Simulation summary

According to r²SCAN, Zr4Si4SeS3 (space group I4mm) has a V/N of 17.5 Å3/atom.